First-principles data

According to ωB97M(2) with measured sublimation enthalpies, the reaction 7/5 WO2Cl2(g) + 4/5 SiH(CH3)3(g) → W(s) + 2/5 WOCl3(g) + 4/5 SiCl2(g) + 12/5 CO(g) + 4 H2(g) (remark: the same calculation in ωB97M-V missed its lab check) has a reaction enthalpy at 298 K of 5.82 eV.

At the ωB97M-V with measured sublimation enthalpies level, the reaction MoCp(CO)2(NO)(g) + 7/2 O3(g) → Mo(s) + 4 CO2(g) + 3 CO(g) + 1/2 N2(g) + 5/2 H2O(g) (remark: this method missed its lab check) shows a reaction enthalpy at 298 K of -30.59 eV.